r²SCAN+rVV10 shifted to the HSE06 gap gives triclinic Cl4HPu [P-1] a refractive index at 589 nm in a direction 50° from the a axis of 1.77, a refractive index at 589 nm in a direction 54° from the b axis of 1.79 and a refractive index at 589 nm in a direction 45° from the b axis of 1.84. HSE gives LiMn2SbO6 [R3] a calculated band gap Eg of 1.89 eV. r²SCAN gives orthorhombic HfRh2Sn2 [Pmmn] an average imaginary part of the interband relative permittivity (800–2500 nm) of 23. r²SCAN+rVV10 predicts that triclinic C17H13ClN2O [P-1] has a ΔE_hull of 274 meV atom⁻¹, a cohesive energy per atom of 5.18 eV per atom and a mass density of 1.39 g/cc. r²SCAN+rVV10 shifted to the HSE06 gap predicts that triclinic Ag2BaSSe3Sn [P1] has a calculated energy difference ΔE (absorption onset minus band gap) of 1.22 eV, a photon energy at which the direct absorption coefficient reaches 10 μm⁻¹ of 2.77 eV, a direct absorption coefficient at 589 nm of 0.71 per μm and a η_max of an ideal 0.5 μm thick solar cell (direct transitions only) of 9.4 %. r²SCAN shifted to the HSE06 gap gives ZrSiO4 [I41/amd] a refractive index at 589 nm (E ⊥ c) of 1.89 and a refractive index for 589 nm light polarised parallel to the c-axis of 1.95. When ZrSiO4 (I41/amd) is measured, the refractive index is 1.95 (zircon, single crystal, at 589 nm, in the basal plane, natural, 1.4 wt% HfO2) and the refractive index is 1.984 (zircon, at 589 nm, along c, pure synthetic). r²SCAN+rVV10 predicts that Cs2TlIrBr6 [Fm-3m] has a me* of 0.43 mₑ. r²SCAN gives monoclinic BrH2LaS2 [P21/m] a S 3p-band center vs. VBM (occupied states) of -2.33 eV, a bromine 4p occupation number per atom of 5.4 and a Br 4p-band center vs. VBM (occupied states) of -2.29 eV. r²SCAN+rVV10 gives triclinic Br6In2Ta [P-1] a hole density-of-states effective mass of 4.0 mₑ, an effective density of states in the valence band at 300 K of 2e+20 cm⁻³ and an energy separation to the next valence band of the same spin of 1.47 eV. r²SCAN gives cubic AuInSc2 [Fm-3m] a formation energy per atom of -0.66 eV per atom. r²SCAN predicts that tetragonal ordered LaPd2As1.5P0.5 [P-4m2] has a plasma energy ħω_p of 3.78 eV, a square root of the mean-square Fermi velocity of 5.99 ×10⁵ m/s, a ρ0λ product of 21.3 ×10⁻¹⁶ Ω m², a ħω_p,min of 2.55 eV, a largest principal plasma frequency of 4.27 eV and a product of resistivity and electron mean free path along the most favourable axis of 16.5 ×10⁻¹⁶ Ω m². r²SCAN gives tetragonal GaRh2Ti [I4/mmm] a bulk elastic modulus of 218 GPa. r²SCAN gives hexagonal GeHf4N2P [P-6m2] a minimum hafnium–nitrogen bond distance d_min of 2.26 angstrom, a minimum hafnium–phosphorus bond distance d_min of 2.60 angstrom and a minimum hafnium–germanium bond distance d_min of 2.82 angstrom. r²SCAN gives hexagonal Fe6Ge6Lu [P6/mmm] a 400–700 nm absorption cross section per volume of a sphere in water in the small-particle limit of 12 μm²/μm³ and a 700–1350 nm absorption cross section per volume of a sphere in water in the small-particle limit of 4.5 μm²/μm³. r²SCAN predicts that tetragonal ordered BaMgGe0.5Si0.5 [P4mm] has an elastic constant C11 of 81.3 GPa, an elastic constant C12 of 10.5 GPa, an elastic constant C13 of 22.3 GPa, an elastic constant C33 of 52.3 GPa, an elastic constant C44 of 20.6 GPa and an elastic constant C66 of 38.2 GPa. r²SCAN predicts that orthorhombic CoSn2Y [Cmcm] has an average partial charge on yttrium by Bader partitioning of 1.59 e, an average partial charge on cobalt by Bader partitioning of -0.65 e and an average partial charge on tin by Bader partitioning of -0.47 e.